Ga4Al2P4S3 in Pmn2_1, #31 / r2SCANh / calculated minimum direct band gap: 2.52 eV / calculated band gap including spin-orbit coupling: 2.42 eV / D_calc: 3.36 g/cc / energy above the convex hull of competing phases: 21 meV/atom
Cu4AlS5 in I-4, #82, (312) surface / r2SCAN meta-GGA / surface energy: 0.6 J/m²